DFT results

crystal	symmetry	system	functional	remark	result
B2 Ga1 In4 Sb7	Imm2, orthorhombic	-	r²SCAN+rVV10	-	calculated energy gap 0.0 eV
Au4 Ni3	I4/mmm, tetragonal	+2.4% uniaxial strain along [100], other dimensions held	PBEsol+DMFT	-	largest screened d-shell local moment in the paramagnetic phase 0.410 Bohr magnetons; maximum instantaneous local moment of a d shell 1.027 Bohr magnetons; quasiparticle mass renormalisation 2.596
K5 Na1 P2	P3m1, trigonal	-	r²SCAN-L	-	calculated energy gap 0.4 eV
Mn1 Pd2 Ta1	I4/mmm, tetragonal	-	LDA	not the ground state	density of states N(E) averaged over approximately EF ± 0.2 eV 0.654 states/eV per atom; Fermi velocity averaged over the Fermi surface 4.102 10⁵ m/s; DOS spin polarization near EF -31.79 %; maximum spin magnetic moment on a single atom 2.357 Bohr magnetons; magnetocrystalline anisotropy energy (MAE, easy axis positive) -0.906 meV atom⁻¹; Ku -10.34 MJ/m³
Se1 Sn1	I4/mmm, tetragonal	on the lattice of PbSe	rev-vdW-DF2	-	median of the energy distribution of optical transitions 2.093 eV
Nb1 Pb2 Ta1 Y2	P4̄m2, tetragonal	-	PBEsol+DMFT	-	largest screened d-shell local moment in the paramagnetic phase 0.119 Bohr magnetons; maximum instantaneous local moment of a d shell 1.733 Bohr magnetons; quasiparticle mass renormalisation 1.024
Br1 P1 Pb1 Sr1	R3m, rhombohedral	+1.5% uniaxial strain along [1-100]	rev-vdW-DF2	-	electron effective mass m* 0.28 m₀
Al1 In2 Se3	P1, triclinic	+3.6% uniaxial strain along [010]	GW (G0W0 from r²SCAN)	-	calculated energy gap 1.8 eV
F5 Sr1 Y1	P4/mmm, tetragonal	on the lattice of SrLaF5	DSH	-	calculated energy gap 11.0 eV
Al1 Cu2 Rh1	Pmm2, orthorhombic	-	WC	-	density of states N(E) averaged over approximately EF ± 0.2 eV 0.420 states/eV per atom
C2 I1 K1 N2	C2/m, monoclinic	+2% uniaxial strain along [010], other dimensions held	mBEEF	-	E(ε) − E(0) 0.006 meV atom⁻¹; σ_uniaxial (tensile > 0) 0.304 GPa
Hf1 S4 Se2 Zr2	P3̄m1, trigonal	-	HSEsol	-	calculated lowest direct bandgap 1.968 eV; median of the energy distribution of optical transitions 4.723 eV
B3 V1	R3̄m, rhombohedral	-	PET-MAD-S 1.6 (machine-learned potential)	-	ΔEf -0.5 eV/atom
Co1 La2 Ni1 Ru2	C2/m, monoclinic	-	r2SCAN	-	ΔEf -0.2 eV/atom
Al5 Pt1	P3̄m1, trigonal	on the lattice of NiAl5	rSCAN	-	density of states N(E) averaged over approximately EF ± 0.2 eV 0.324 states/eV per atom
YBa2Au3O6	P4/mmm	-	r2SCAN	-	ΔEf -1.7 eV/atom
Ag2 Ga1 S4 Sc1	I4̄2m, tetragonal	-	MACE-MPA-0 (machine-learned potential)	-	volume 23 Å3/atom
Cu1 Pt7	Fm3̄m, cubic	at 2.5 GPa	LDA	-	density of states N(E) averaged over approximately EF ± 0.2 eV 1.194 states/eV per atom
Ru8 Ta1	I4/mmm, tetragonal	-	PET-OMat-S (machine-learned potential)	-	volume 14 Å3/atom
Al2 La1 O6 Y1	Pmma, orthorhombic	Pmma order with 67% unlike pairs	LDA	-	calculated energy gap 3.8 eV
Pb5 S2 Se1 Te2	I4mm, tetragonal	+2.4% biaxial strain in the (110) plane, other dimensions held	BLYP	-	electron effective mass m* 1.46 m₀
Sr2PdI	P21/m	-	PBEsol	-	density of states N(E) averaged over approximately EF ± 0.2 eV 0.412 states/eV per atom
F6 Nb1 Zn1	Fm3̄m, cubic	-	PBEsol	-	bulk modulus B 91 GPa
Cs1 Mg2 Rb3 Sn2	Pm, monoclinic	-	r2SCAN	-	ΔEf -0.2 eV/atom